First-principles data

1. S at the hcp Ru Σ7 (21-30)[0001] symmetric tilt GB, A = 0.61 nm² per solute: RPBE (remark: the same calculation in r2SCAN missed its lab check) minimum segregation energy over all sites, relative to a substitutional site in bulk Ru (negative if bound) -2.24 eV